Simulation summary

1. PdCu2 [I4/mmm, tetragonal]: r2SCAN meta-GGA energy of formation -0.10 eV per atom
2. Li2NiZrO4 [P4/mmm]: DFT (PBE) energy of formation -2.11 eV per atom
3. Ni2TeO6 [P312, trigonal]: r²SCAN+U density 5.19 g/cm³, energy above competing phases 155 meV/atom
4. LaPtIn4 [Cmcm, orthorhombic]: r2SCAN meta-GGA shear modulus 32.7 GPa, Young's modulus 86 GPa
5. AcSe [P63/mmc]: r²SCAN+rVV10 theoretical band gap 0.00 eV
6. NiFeF6 [P-1, triclinic]: r²SCAN+U theoretical band gap 0.94 eV
7. Nb3Se2I4 [Cc]: a study of an altermagnet's splitting in HSE06 (with r²SCAN+rVV10's k-mesh correction) (remark: from a coarse k-mesh) mean altermagnetic splitting in HSE06 0.061 eV
8. NiPtRh2O6 [R3, rhombohedral]: r²SCAN+U energy of formation -0.94 eV per atom
9. SrFe2Se4 [Ama2, orthorhombic]: r²SCAN+rVV10 energy of formation -0.94 eV per atom
10. PdCrO4 [Cmmm, orthorhombic]: r2SCAN meta-GGA net moment 0.00 μB per atom
11. U5CS3 [P63/mcm, hexagonal]: r2SCAN meta-GGA largest atomic moment 2.17 μB, magnetisation 0.19 T, size of the spin polarisation at Fermi level 65 %
12. ordered RbLuTe0.5S1.5 [R3m, rhombohedral]: HSE06 hybrid DFT theoretical least direct gap 2.45 eV
13. GdAlO3 [Imma]: DFT (PBE) density 7.29 g/cm³, cohesive energy 6.53 eV/atom [expt.: GdAlO3 (perovskite, Pnma): density 7.44 g/cm³]
14. Ba2NdFeO5 [P21/c, monoclinic], temperature: 1600: PET-OMat, by classical dynamics mean linear thermal expansion from 300 K to 1600 K in dynamics under a universal potential 17.4 10⁻⁶/K
15. Ta5Co3B [P63/mcm, hexagonal]: DFT (PBE) energy of formation -0.28 eV per atom
16. Cd2Cr3RhTe8 [C2/c, monoclinic]: r2SCAN meta-GGA theoretical band gap 0.16 eV